Simulation summary

La5Ge2Bi2 (Cmce) | r2SCAN+rVV10 | G: 15.6 GPa | Young's modulus (Y): 42.2 GPa | negative ratio of transverse to axial strain: 0.36 | calculated density: 7.23 g/cc | modulus of hydrostatic compression: 48.5 GPa | universal anisotropic index: 17
monoclinic C10H8Cl2N2S2Sn (C2/c) | r2SCAN+rVV10 | average net Bader charge per N atom: -1.37 e | average net Bader charge per H atom: 0.09 e | average net Bader charge per Sn atom: 2.04 e | average net Bader charge per C atom: 0.17 e | average net Bader charge per S atom: -0.25 e | average net Bader charge per Cl atom: -0.62 e
triclinic bismuth niobate (P-1) | r²SCAN | stiffness coefficient c24: 6.7 GPa | stiffness coefficient c25: 1.3 GPa | stiffness coefficient c26: 1.2 GPa | stiffness coefficient c34: 0.7 GPa | stiffness coefficient c35: -2.9 GPa | stiffness coefficient c36: -7.8 GPa
KNpH2F8 (P-1) | r2SCAN+rVV10 | formation energy: -2.9 eV per atom
monoclinic CaAu6In2 (C2/m) | r²SCAN | product of resistivity and electron mean free path along the least favourable axis: 21.4 ×10⁻¹⁶ Ω m²
CeY3S6 (P21/m) | r2SCAN shifted to the HSE06 gap | principal refractive index at 589 nm (42° from a): 2.46 | principal refractive index at 589 nm (48° from a): 2.47 | principal refractive index at 589 nm (45° from b): 2.49
tetragonal SrAg2GaS4 (I-42m) | r²SCAN | interband ε2 at 3 eV: 2.0 | interband ε2 at 5 eV: 5.4
CuScGeTe3 (Cmcm) | r2SCAN+rVV10 | interband ε2 at 3 eV: 15 | interband ε2 at 5 eV: 9.8
trigonal Ba3ZnRu2O9 (P-3m1) | r²SCAN | bulk modulus: 150 GPa
rhombohedral Na3Ca3OsO8 (R-3m) | r²SCAN | formation energy: -2.2 eV per atom
rhombohedral Sc3Ir4Zn (R-3m) | r²SCAN | G: 78.3 GPa | Young's modulus (Y): 206 GPa | negative ratio of transverse to axial strain: 0.32 | calculated density: 12.8 g/cc | modulus of hydrostatic compression: 187 GPa | universal anisotropic index: 0.19
tetragonal Sc2Ir5GeB2 (P4/mbm) | r²SCAN | number of electrons in occupied 3d states per Sc atom: 1.8 | EF-referenced center of mass of the occupied Sc 3d partial DOS: -3.36 eV | number of electrons in occupied 5d states per Ir atom: 7.9 | EF-referenced center of mass of the occupied Ir 5d partial DOS: -3.82 eV | number of electrons in occupied 4s states per Ge atom: 1.4 | EF-referenced center of mass of the occupied Ge 4s partial DOS: -10.38 eV